PET-OMat-S (machine-learned potential) predicts that AgAuIn2S4 in I-4 has an E_form of -0.37 eV per atom.